First-principles data

| Crystal | Symmetry | System | Method | Remark | Energy of substitution [eV] |
|---|---|---|---|---|---|
| SrCuBi | R3m, #160 | Ag(Cu) (7-fold site), 1 in 8 | PBEsol | - | -0.15 |
| NiAs-type AuSn | - | Cd(Au), 1 in 16 | HSE06 | - | 0.51 |
| Ag2Zn3Al2 | C2/m, #12 | Cd(Al), 1 in 8 | PBEsol | - | 0.15 |
| rutile VO2 | P42/mnm | Ag substituting for V, 1 in 8 | r²SCAN | doubtful | 6.43 |
| 2H-YCuO2 | - | As(O), 1 in 16 | HSE06 | doubtful: it includes the strain energy of another functional's geometry | 6.09 |
| Mg2ZnS2Se | Cmc2_1, #36 | Bi(Zn), 1 in 8 | r2SCAN+D4 | doubtful: it includes the strain energy of another functional's geometry | 3.13 |
| yttrium orthoaluminate | Pnma, #62 | Cd(Y), 1 in 8 | optB88-vdW | doubtful: it includes the strain energy of another functional's geometry | 8.48 |
| Pb4Cd2SnTe7 | Cm, #8 | Ag(Pb) (site 2 of 4), 1 in 12 | HSE06 | - | 1.13 |
| Ga4As3Bi | P-43m, #215 | Sn(Bi), 1 in 4 | rVV10 | doubtful: it includes the strain energy of another functional's geometry | 0.09 |
| IrAl3 | P4_2/mnm, #136 | Pt(Ir), 1 in 8 | HSE06 | doubtful: it includes the strain energy of another functional's geometry | 0.59 |
| cubic hafnium(IV) nitride | I-43d, #220 | Bi(Hf), 1 in 12 | vdW-DF-cx | doubtful: it includes the strain energy of another functional's geometry | 8.10 |
| chalcopyrite cadmium tin arsenide | I-42d, #122 | Al(Cd), 1 in 8 | SG4 | doubtful | -0.20 |
| Ba2TiMoO6 | I4/mmm | Cl substituting for O, 1 in 18 | PBEsol | - | 3.79 |
| Sn3PtS5Se3 | Pm, #6 | N(S) (site 1 of 5), 1 in 10 | HSE06+D3(BJ) | doubtful: it includes the strain energy of another functional's geometry | 3.16 |
| MgIn2Bi | P4/mmm, #123 | Cd(In), 1 in 16 | PBEsol | - | 0.08 |
| ScAg5 | P4/mmm, #123 | Cd(Ag) (next to 10 Ag), 1 in 20 | r²SCAN | - | -0.29 |